H at the (11-21)[1-100] symmetric tilt grain boundary in hcp Ru, one solute atom per 0.84 nm² by r2SCAN (remark: this method missed its lab check) => impurity segregation energy at the preferred site with respect to an interstitial position in bulk Ru (negative = exothermic) 0.01 eV